Calculated properties

Task: estimate the GGA-PBEsol result for LiLuRuH6 (F-43m).
Answer: K_0 80 GPa

Q: What does rVV10 give for Mg2Al2S2Se3 (P-3m1)?
A: The K_0 is 42 GPa.

Task: estimate the GGA-PBEsol result for BaCd2O3 (P-3m1).
Answer: K_0 113 GPa

Task: estimate the HISS result for La2NbAsO8 (I-4m2).
Answer: K_0 120 GPa

Task: estimate the PET-OMAD-S (machine-learned potential) result for Ca4H5F3 (P-43m).
Answer: K_0 66 GPa

Q: What does rVV10 give for ZrSn2S4Se2 (Cm)?
A: The K_0 is 34 GPa.

Q: What does HSE give for Y3PdZn2 (P4/mmm)?
A: The K_0 is 69 GPa.

Task: estimate the HSE result for YZrLi2 (Fm-3m).
Answer: K_0 44 GPa

Q: What does GGA-PBEsol give for rock-salt TaC (Fm-3m)?
A: The K_0 is 346 GPa.
In experiments on it, the bulk modulus is 330 GPa.

Q: What does MACE-MPA-0 (machine-learned potential) give for Sc2AgP2O (C2/m)?
A: The K_0 is 86 GPa.

Task: estimate the HSE result for Cs2SCl4Br2 (I4/mmm).
Answer: K_0 9 GPa

Q: What does PET-MAD-S 1.6 (machine-learned potential) give for InGa2AlSb3As (Amm2)?
A: The K_0 is 50 GPa.